Crystal & Space group & System & Method & Remark & Result \\
\hline
trigonal NbWMoSe$_6$ & P3m1, No. 156 & - & GFN1-xTB (tight binding) & doubtful: it relaxed to a cell whose proportions differ from the given one's by over 8% & C33 97.06 GPa; C44 11.82 GPa; Poisson's ratio from the Hill-averaged bulk and shear moduli 0.281 \\
elemental silver & - & (110) in-plane biaxial strain of +0.75% & EAM (force field) & - & ΔE vs. the undeformed cell 1.048 meV atom⁻¹; mean in-plane stress σ$_∥$ (positive = tensile) 1.299 GPa \\
trigonal LaGeTeO$_6$ & P312, No. 149 & - & GGA-PBEsol & - & atomic volume 13.6 Å³/atom \\
hexagonal K$_2$AgAuS$_2$ & P$\bar{6}$m2, No. 187 & - & r²SCAN & - & heat of formation -0.78 eV/atom \\
Au3TeSe3Br & R3m & - & PET-OMat-S (machine-learned potential) & - & polycrystalline shear modulus in the Voigt-Reuss-Hill approximation 7.92 GPa; Hill Young's modulus E$_H$ 20.36 GPa; C11 63.37 GPa; C12 26.46 GPa; C13 9.07 GPa; C33 6.88 GPa \\
rhombohedral SnSb$_3$ & R$\bar{3}$m, No. 166 & - & HSE & doubtful: it includes the strain energy of another functional's geometry & heat of formation 0.01 eV/atom \\
hexagonal CaZnOTe & P6$_3$mc, No. 186 & - & MACE-MPA-0 (machine-learned potential) & - & polycrystalline shear modulus in the Voigt-Reuss-Hill approximation 22.30 GPa; Hill Young's modulus E$_H$ 58.01 GPa; C11 93.80 GPa; C12 42.90 GPa; C13 25.94 GPa; C33 69.50 GPa \\
Ti5Ru6Al & Immm & - & optB88-vdW & doubtful: it includes the strain energy of another functional's geometry & heat of formation -0.78 eV/atom \\
InBi4Se7 & P-3m1 & +2% biaxial strain in the (0001) plane, other dimensions held & r2SCAN+rVV10 & - & computed band-gap energy 0.00 eV \\
cubic ordered Mg$_{0.25}$Zn$_{0.75}$Se & P$\bar{4}$3m, No. 215 & - & WC & - & atomic volume 23.3 Å³/atom \\
MgPb3Se2Te2 & Cmmm & - & CAM-B3LYP & - & onset of the high-absorption region (α ≥ 10/μm) 3.920 eV; reflectance at 589 nm 28.02 %; n at 589 nm 3.249; absorption index k at 589 nm 0.000; n at 193 nm 1.514; absorption index k at 193 nm 3.525 \\
TiNb5B3 & R3 & - & HSE & - & DOS within ~0.2 eV of E$_F$ 0.474 states/eV per atom \\
trigonal ordered In$_{0.125}$Ga$_{0.875}$Te$_{0.375}$Se$_{0.625}$ & P3m1, No. 156 & (0001) in-plane biaxial strain of +3% & GW (G₀W₀@r2SCAN) & - & computed band-gap energy 0.78 eV \\
delta-NbNi$_3$ & - & uniaxial [100] strain of -3%, laterally clamped & r²SCAN & - & computed band-gap energy 0.00 eV \\
ScCu7O12 & Im-3 & +3% biaxial strain in the (110) plane & GGA-PBEsol & - & computed band-gap energy 0.00 eV \\
monoclinic ordered LaMg$_{2.5}$Zn$_{1.5}$ & C2, No. 5 & - & GGA-PBEsol & - & DOS within ~0.2 eV of E$_F$ 0.801 states/eV per atom \\